HSE06 gives Sn on B's site in BN (F-43m) (charge +1) (remark: from a small supercell, whose images affect the defect strongly) a Sn–N interatomic distance (4 closest N neighbours) of 1.87 Å and a spring constant along the Sn–N axis for each of the 4 nearest N atoms of 30.8 eV/Å².